First-principles data

Task: estimate the hybrid DFT (HSE06) result for CdZnGe2P4 (I-4).
Answer: enthalpy of formation -0.2 eV per atom